Computed values

* ZrSnSe4 (Cmc21), 2D form, 2L: PET-MAD-S 1.6+D3(BJ) (machine-learned potential) energy of cleavage 0.33 J/m2